Calculated properties

CsSrCl$_{3}$ in Cmcm was studied in HSE06, where its calculated minimum direct band gap equals 6.67 eV.